First-principles data

## orthorhombic GaCu3Hf2 in Fmmm, No. 69, neutral missing Ga atom, 36-atom cell, from the pure elements
N12 results
remark: doubtful: it includes the strain energy of another functional's geometry
formation energy E_f: 2.52 eV

## Nb2RuPd5 in Pbam, neutral Ru vacancy, 32-atom cell, from the pure elements
OFR2 results
remark: doubtful: it includes the strain energy of another functional's geometry
formation energy E_f: 2.45 eV

## orthorhombic Nb3As2P in Imm2, No. 44, neutral missing Nb atom (site 2 of 4), 36-atom cell, from the pure elements
DFT (PBEsol) results
formation energy E_f: 4.51 eV

## orthorhombic lead palladium oxide (PbPdO2) in Imma, No. 74, neutral missing Pb atom, 32-atom cell, from the pure elements
DFT-LDA results
remark: doubtful: it includes the strain energy of another functional's geometry
formation energy E_f: 3.65 eV

## MgPt4PdSb in P4/mmm, neutral Sb-on-Pt antisite, 28-atom cell, from the pure elements
HSE06 hybrid DFT results
remark: doubtful: it includes the strain energy of another functional's geometry
formation energy E_f: 0.87 eV

## tetragonal Ti2Ba2O5 in P4/mmm, No. 123, neutral missing Ba atom (8-fold site), 36-atom cell, from the pure elements
DFT (PBEsol) results
formation energy E_f: 3.53 eV

## hexagonal InZr4C2Se in P-6m2, No. 187, neutral missing Zr atom (site 2 of 2), 32-atom cell, from the pure elements
r2SCAN meta-GGA results
formation energy E_f: 5.36 eV

## cubic RhV7 in Im-3m, No. 229, neutral antisite vanadium on the Rh sublattice, 32-atom cell, Rh-rich
PET-MAD-S 1.6 (machine-learned potential) results
formation energy E_f: 1.38 eV

## Rb4KF5 in Immm, neutral F interstitial, 30-atom cell, from the pure elements
r2SCAN+D3(BJ)-ATM results
remark: doubtful: it includes the strain energy of another functional's geometry
formation energy E_f: 0.26 eV

## monoclinic Al8PAs5Sb2 in Cm, No. 8, neutral missing Al atom (site 3 of 8), 32-atom cell, from the pure elements
DFT-LDA results
remark: doubtful: it includes the strain energy of another functional's geometry
formation energy E_f: 4.21 eV

## Ca2La2Ru in P4/mmm, neutral Ca vacancy (12-fold site), 30-atom cell, from the pure elements
r2SCAN meta-GGA results
formation energy E_f: 0.86 eV

## monoclinic SnAlZr10Sb4 in C2, No. 5, neutral native Sb interstitial, 32-atom cell, from the pure elements
DFT (PBEsol) results
formation energy E_f: 3.26 eV

## Sr3NiAg in P-1, neutral Ag interstitial, 30-atom cell, from the pure elements
DFT (PBEsol) results
formation energy E_f: 0.29 eV

## orthorhombic BiSc4Se3 in Pmmm, No. 47, neutral missing Se atom (site 1 of 2), 32-atom cell, from the pure elements
r2SCAN+SOC results
remark: doubtful: it includes the strain energy of another functional's geometry
formation energy E_f: 4.30 eV

## monoclinic Zn4MgS3Te2 in Cm, No. 8, neutral missing Te atom (next to 1 Mg and 3 Zn), 30-atom cell, from the pure elements
SCAN+rVV10 results
remark: doubtful: it includes the strain energy of another functional's geometry
formation energy E_f: 2.93 eV

## KAcCl4 in P4/mmm, neutral Cl vacancy, 24-atom cell, from the pure elements
MACE-MPA-0 (machine-learned potential) results
formation energy E_f: 3.77 eV

## orthorhombic CdK2CsF5 in Immm, No. 71, neutral missing Cd atom, 36-atom cell, from the pure elements
HSE06 hybrid DFT results
remark: doubtful: it includes the strain energy of another functional's geometry
formation energy E_f: 9.29 eV

## tetragonal Pt4Rh4Mo in I4/mmm, No. 139, neutral antisite Rh on the Pt sublattice, 27-atom cell, from the pure elements
HSE06 hybrid DFT results
remark: doubtful: it includes the strain energy of another functional's geometry
formation energy E_f: -0.01 eV

## Mg12AuIn3 in P4/mmm, neutral Mg vacancy (site 2 of 5), 32-atom cell, from the pure elements
r2SCAN meta-GGA results
formation energy E_f: 0.74 eV

## Co2Al3 in I4/mmm, neutral Al vacancy (next to 9 Al and 5 Co), 25-atom cell, Al-rich
HSE06 hybrid DFT results
remark: doubtful: it includes the strain energy of another functional's geometry
formation energy E_f: 2.76 eV

## trigonal Al6Ga2Co in P31m, No. 157, neutral antisite Al on the Ga sublattice, 54-atom cell, from the pure elements
AM05 results
remark: doubtful: it includes the strain energy of another functional's geometry
formation energy E_f: 0.34 eV

## trigonal Zn2MgSrGe2 in P-3m1, No. 164, neutral antisite Mg on the Ge sublattice, 24-atom cell, from the pure elements
MACE-MPA-0 (machine-learned potential) results
formation energy E_f: 1.04 eV

## tetragonal NiNbSi2 in P4/nmm, No. 129, neutral missing Si atom (4-fold site), 32-atom cell, from the pure elements
OFR2 results
remark: doubtful: it includes the strain energy of another functional's geometry
formation energy E_f: 2.89 eV

## tetragonal Al2BeTe4 in I-4, No. 82, neutral Xe interstitial defect, 35-atom cell, from the pure elements
HSE06 hybrid DFT results
remark: doubtful: it includes the strain energy of another functional's geometry
formation energy E_f: 4.86 eV

## cubic InMnV6 in Pm-3, No. 200, neutral antisite vanadium on the In sublattice, 32-atom cell, from the pure elements
DFT (PBEsol) results
formation energy E_f: -0.74 eV

## tetragonal AlAu5Mn in P4/mmm, No. 123, neutral antisite Mn on the Al sublattice, 28-atom cell, from the pure elements
r2SCAN meta-GGA results
formation energy E_f: 0.71 eV

## tetragonal AlPt5 in P4/mmm, No. 123, neutral missing Al atom, 54-atom cell, Al-rich
DFT (PBEsol) results
formation energy E_f: 2.59 eV

## orthorhombic CuIrLa2Mg4 in Amm2, No. 38, neutral antisite Ir on the Mg sublattice (next to 1 Cu, 2 Ir, 5 La and 4 Mg), 24-atom cell, from the pure elements
DFT (PBEsol) results
formation energy E_f: 0.31 eV

## CaPS3 in R-3, neutral P-on-S antisite, 40-atom cell, from the pure elements
TM results
remark: doubtful: it includes the strain energy of another functional's geometry
formation energy E_f: 2.59 eV

## orthorhombic Si6C5Ge in C222, No. 21, neutral antisite Ge on the Si sublattice (3-fold site), 72-atom cell, from the pure elements
DFT (PBEsol) results
remark: doubtful: the cell isn't fully relaxed
formation energy E_f: 0.92 eV

## tetragonal Pd9RhFe2 in P4/mmm, No. 123, neutral missing Pd atom (site 1 of 4), 48-atom cell, from the pure elements
DFT (PBEsol) results
formation energy E_f: 1.75 eV

## rhombohedral Sn12AuPd6 in R-3, No. 148, neutral missing Pd atom, 38-atom cell, from the pure elements
DFT (PBEsol) results
remark: doubtful
formation energy E_f: 1.40 eV